| crystal | case | method | remark | segregation energy relative to the most stable bulk W site (negative = bound) [eV] |
|---|---|---|---|---|
| interstitial O at the asymmetric 35.4° grain boundary (1 -4 1)/(-11 -4 5) (Σ27) in bcc W | site ranked 12 of 88 from the most stable by a learned potential, 0.78 solute atoms per nm² | r2SCAN | not checked against measurements | -2.55 |